| Crystal | Case | Functional | Remark | Result |
|---|---|---|---|---|
| the reaction SiClOH* → OH* + SiCl* on Si-terminated tetragonal WSi2(112) | - | harmonic transition-state theory on RPBE//rev-vdW-DF2 | a lower minimum than the products' lies just after the saddle | log10 of the site-normalized backward rate constant in s⁻¹ at unit coverages, 300 °C 6.3 |
| reaction Ti(CH3C(CH3)O)* → Ti* + CH3C(CH3)O* on Si-terminated C49-TiSi2(021) (axes a < c < b) | - | harmonic transition-state theory on optB88-vdW//rev-vdW-DF2 | the same calculation in rev-vdW-DF2 missed its lab check on barriers; the surface itself rearranges; the saddle has no imaginary mode on a rigid slab | log10 of the site-normalized backward rate constant in s⁻¹ at unit coverages, 300 °C 7.2 |
| SiH$_{3}$I(ads) → SiH$_{3}$(ads) + I(ads) on the Mo(321) surface | - | harmonic transition-state theory on RPBE//rev-vdW-DF2 | it probably has a faster way to split; no saddle, as the path falls straight to the products; a reactant or product has no intact minimum | log10 of the site-normalized backward rate constant in s⁻¹ at unit coverages, 300 °C -6.3 |
| the reaction Ru(cyclo[CH2CHCHCHCHCH])(CO)3* → Ru(CO)3* + cyclo[CH2CHCHCHCHCH]* on Ru(10-11) | - | harmonic transition-state theory on rev-vdW-DF2 | this method missed its lab check on barriers; a ligand is bound by another atom than usual; the barrier may be too low, as DFT didn't follow the whole path | log10 of the site-normalized backward rate constant in s⁻¹ at unit coverages, 300 °C 6.4 |
| the reaction Al(acac)(CH3)2* → Al(CH3)2* + acac* on Al-terminated θ-CuAl2(001) | acac: acetylacetonate | harmonic transition-state theory on RPBE//rev-vdW-DF2 | the surface itself rearranges | log10 of the site-normalized backward rate constant in s⁻¹ at unit coverages, 300 °C 8.3 |
| dissociation of SiBrI$_{3}$* into SiBrI$_{2}$* and I* on Si-terminated hexagonal MoSi$_{2}$(10-11) | - | harmonic transition-state theory on optB88-vdW//rev-vdW-DF2 | the same calculation in rev-vdW-DF2 missed its lab check on barriers; the surface itself rearranges | log10 of the site-normalized backward rate constant in s⁻¹ at unit coverages, 300 °C -3.2 |
| AlI$_{2}$ + NiCl$_{2}$ → AlClI$_{2}$ + NiCl reaction with all species adsorbed on Al/Ni-terminated NiAl(110) | - | harmonic transition-state theory on optB88-vdW//rev-vdW-DF2 | the same calculation in rev-vdW-DF2 missed its lab check on barriers; a pose with a barely broken bond is lower; further bonds break past the saddle | log10 of the site-normalized backward rate constant in s⁻¹ at unit coverages, 300 °C 8.9 |
| elementary step SiH$_{3}$I* → SiH$_{3}$* + I* at the Si/Ti-terminated (0001) surface of Ti$_{5}$Si$_{3}$ | - | harmonic transition-state theory on rev-vdW-DF2 | this method missed its lab check on barriers; the program warned about an electronic state; it probably has a faster way to split | log10 of the site-normalized backward rate constant in s⁻¹ at unit coverages, 300 °C -4.8; log10 of the fraction of gas-phase collisions with the surface that lead to reaction at 300 °C 0.0 |
| CH$_{3}$CH$_{2}$C(O)CHCHCHCH(ads) → CH$_{3}$CHC(O)CHCHCHCH(ads) + H(ads) on the Ni(111) surface | - | harmonic transition-state theory on optB88-vdW//rev-vdW-DF2 | the same calculation in rev-vdW-DF2 missed its lab check on barriers; close to its periodic image, so may depend on the cell's size | log10 of the site-normalized backward rate constant in s⁻¹ at unit coverages, 300 °C 8.0 |
| the reaction hfac* + NH3* → Hhfac* + NH2* on Rh(111) | Hhfac: hexafluoroacetylacetone (enol), hfac: hexafluoroacetylacetonate | harmonic transition-state theory on r2SCAN+rVV10//rev-vdW-DF2 | the same calculation in rev-vdW-DF2 missed its lab check on barriers; the slab's lower magnetic state isn't used | log10 of the site-normalized backward rate constant in s⁻¹ at unit coverages, 300 °C 8.0 |
| surface step Al(Me-amd)Cl2* → AlCl2* + Me-amd* on the Al/Sc-terminated Al3Sc(111) surface | Me-amd: N,N'-dimethylacetamidinate | harmonic transition-state theory on rev-vdW-DF2 | this method missed its lab check on barriers | log10 of the site-normalized backward rate constant in s⁻¹ at unit coverages, 300 °C 8.9; log10 of the fraction of gas-phase collisions with the surface that lead to reaction at 300 °C 0.0 |
| surface reaction TiI4* + AlCl2* → AlCl2I* + TiI3* on the Al-terminated γ-TiAl(110) surface | - | harmonic transition-state theory on RPBE//rev-vdW-DF2 | may include the slab's own magnetism; DFT didn't follow the whole path | log10 of the site-normalized backward rate constant in s⁻¹ at unit coverages, 300 °C 1.2 |
| the reaction SiI2CH3* → CH3* + SiI2* on Si-terminated TiSi(210) (axes b < c < a) | - | harmonic transition-state theory on optB88-vdW//rev-vdW-DF2 | the same calculation in rev-vdW-DF2 missed its lab check on barriers; a bond is so stretched that an adsorbate may be little more than its pieces; further bonds break past the saddle | log10 of the site-normalized backward rate constant in s⁻¹ at unit coverages, 300 °C 3.3 |
| the reaction SiFI3* → SiFI2* + I* on Si-terminated NiSi2(111) | - | harmonic transition-state theory on RPBE//rev-vdW-DF2 | the saddle is mainly another motion than the bond's breaking | log10 of the site-normalized backward rate constant in s⁻¹ at unit coverages, 300 °C -0.5; log10 of the fraction of gas-phase collisions with the surface that lead to reaction at 300 °C -11.5 |
| elementary step Ti(NH$_{3}$)Cl$_{3}$* → Ti(NH$_{3}$)Cl$_{2}$* + Cl* at the N/Ti-terminated (100) surface of TiN | - | harmonic transition-state theory on r2SCAN+rVV10//rev-vdW-DF2 | the same calculation in rev-vdW-DF2 missed its lab check on barriers; a lower minimum than the products' lies just after the saddle | log10 of the site-normalized backward rate constant in s⁻¹ at unit coverages, 300 °C 11.5 |
| F loss from RuF4* to give RuF3* and F* on the Al-terminated (100) facet of RuAl already carrying 7.4 C adatoms per nm² | supercell area of 1.07 nm² | harmonic transition-state theory on r2SCAN+rVV10//rev-vdW-DF2 | the same calculation in rev-vdW-DF2 missed its lab check on clean surfaces' barriers; the surface itself rearranges; the layer rearranges into a lower form than its reference; the layer has a lower arrangement that the search missed; the search may have missed a lower arrangement of the layer; may be too fast, as any rise to the separated fragments isn't counted; further bonds break past the saddle | log10 of the site-normalized backward rate constant in s⁻¹ at unit coverages, 300 °C 8.4 |